Computed values

According to DFT-PBEsol, NiAu3In8 (space group Pm-3m) (remark: doubtful) has an enthalpy of mixing ΔH_mix from the Fm-3m end members AuIn2 and NiIn2 of 3.157 meV atom⁻¹.